Calculated properties

formula  space group  system  functional  remark  result
strontium zinc oxide  R-3m  -  rigid-ion Morse (force field)  doubtful: it relaxed to a cell whose proportions differ from the given one's by over 8%; without LO-TO splitting  highest Γ-point phonon frequency 792 cm⁻¹
vacancy-ordered double perovskite Cs2TeBr6  Fm-3m  neutral Br vacancy, 36-atom cell, from the pure elements  DFT-LDA  doubtful: it includes the strain energy of another functional's geometry  defect formation enthalpy ΔHf 2.06 eV
2H-copper(I) aluminate  P63/mmc  Ag atom occupying a Cu lattice site, site fraction 1/8  r2SCAN meta-GGA  -  ΔE_sub 0.62 eV
orthorhombic platinum silicide  -  Rh atom occupying a Pt lattice site, Rh doping level: 6.25%  r2SCAN meta-GGA  -  density of states within about 0.4 eV of the Fermi energy 0.238 states/eV per atom
Al3Ta2  Fdd2  (1 0 0) face, thickness t = 6.8 Å  r2SCAN+SOC  -  density of states within about 0.2 eV of the Fermi energy 0.473 states/eV per atom
NiPdGe  P4/nmm  Ga atom occupying a Ni lattice site, Ga doping level: 12.5%  DFT (PBEsol)  -  density of states within about 0.4 eV of the Fermi energy 0.417 states/eV per atom
Al2Cu2Ni  R3m  Sn atom occupying an Al lattice site (next to 6 Al and 6 Cu), site fraction 1/14  DFT-LDA  doubtful: it includes the strain energy of another functional's geometry  ΔE_sub 1.39 eV
uranyl difluoride  R-3m  nanosheet, 3 monolayers  HISS  -  calculated band gap 6.44 eV
Sc6Bi2Se11S  Pm  -  v2-sregTM  -  calculated band gap 1.37 eV
InPtSr  P31m  Pb atom occupying an In lattice site, site fraction 1/9  HSE06 hybrid DFT  -  density of states within about 0.4 eV of the Fermi energy 0.402 states/eV per atom
Sn2Pb5Se7  Immm  neutral Se vacancy (site 3 of 4), 28-atom supercell, referenced to the pure elements  DFT-LDA  doubtful: it includes the strain energy of another functional's geometry  defect formation enthalpy ΔHf 2.48 eV
VTaO5  Pnma  Zn atom occupying a vanadium lattice site, site fraction 1/4  MS-B86bl  doubtful: the moment doesn't fit the electron count, so bands are partly filled on this k-mesh  total spin moment ms of the cell 2.502 μB; maximum site-projected spin moment 0.919 μB
Sn4CuAu2  C2/m  (0 0 1) face, thickness t = 5.9 Å  r2SCAN meta-GGA  -  nearest-neighbor distance averaged over all atoms 2.684 Å; film thickness (nucleus to nucleus) 3.191 Å; shortest interatomic contact 2.659 Å
Ga3NPAs  Imm2  (0 1 0) face, thickness t = 7.4 Å  mBEEF  -  electron affinity χ 4.73 eV
Al3As2Sb  Pm  neutral As vacancy (site 4 of 4), 48 atoms/cell  r2SCAN+D3(BJ)-ATM  -  total spin moment ms of the cell 1 μB; maximum site-projected spin moment 0.135 μB
SnTe5  P2/m  -  DFT (PBEsol)  -  incompressibility 45 GPa
In4Ga3P3As4  Cm  Ti substituting for In (next to 3 As and 1 P), 1 in 12  r2SCAN meta-GGA  doubtful: the moment doesn't fit the electron count, so bands are partly filled on this k-mesh  calculated largest spacing between adjacent energy levels near the Fermi level 0.239 eV; calculated highest occupied to lowest unoccupied eigenvalue gap 0.000 eV
Cu4BaAs2  R-3m  neutral Cu vacancy (13-fold site), 28-atom supercell, referenced to the pure elements  r2SCAN meta-GGA  doubtful: it includes the strain energy of another functional's geometry  defect formation enthalpy ΔHf 0.02 eV
SnPdSe2  R-3m  -  rVV10  doubtful: it includes the strain energy of another functional's geometry  formation energy from the elements -0.27 eV/atom
Ga2In2Se3Te  -  neutral Ga vacancy (next to 1 In, 1 Se and 2 Te) in a sheet, 32-atom supercell, referenced to the pure elements  PET-MAD-S 1.6 (machine-learned potential)  -  defect formation enthalpy ΔHf 1.61 eV
wolframite-type scandium tantalate  P2/c  -  AM05  -  calculated largest spacing between adjacent energy levels near the Fermi level 4.098 eV; calculated highest occupied to lowest unoccupied eigenvalue gap 4.098 eV
Cu3Ag4  R3m  neutral Cu vacancy (site 1 of 3), supercell of 28 atoms, under silver-rich conditions  DFT (PBEsol)  doubtful: the reference from which the result counts may be unsound  defect formation enthalpy ΔHf 1.08 eV
InPt3Rh  -  slab cut parallel to the (001) plane, t_film ≈ 8 Å, surface ∥ parent {110}_tet, Cd replacing the outermost In  HSE06 hybrid DFT  -  calculated band gap 0.00 eV
HgSr2AsSb  Cmc21  (1 0 0) face, thickness t = 9.2 Å  optB86b-vdW  -  calculated band gap 1.02 eV